{"formula": "nitrogen incorporated in place of oxygen in a low-density amorphous InGaZnO4 network (mass density 5.24 g/cm³)", "case": "O site with d(O–Ga) = 1.82 Å and d(O–In) = 2.15, 2.19 Å in the defect-free cell", "xc": "DD-PBE0", "remark": "a learned potential made the glass; not checked against measurements, and a related check on crystals missed; one site in one model", "(-/+) thermodynamic transition level below the conduction band edge [eV]": 1.45, "(-/+) thermodynamic transition level above the valence band edge [eV]": 2.36}
{"formula": "amorphous SiO2 film surface with an areal OH density of 4.1/nm²", "case": "reaction [C2H3O2]* + Zr(NMe2)4 → NMe2* + [C2H3O2]Zr(NMe2)3 (Zr(NMe2)4 = tetrakis(dimethylamido)zirconium) at a full inhibitor layer of acetic acid (bound by AcOH + OH* → C2H3O2* + H2O; 3.4 per nm²), A = 1.45 nm² per cell", "xc": "rev-vdW-DF2//r2SCAN+rVV10", "remark": "not checked against measurements; one patch of a glass that a learned potential made; the slab has a lower form", "reaction energy from the separated reactants to the adsorbed products [eV]": -1.36, "reaction energy between isolated reactants and isolated products [eV]": -0.53}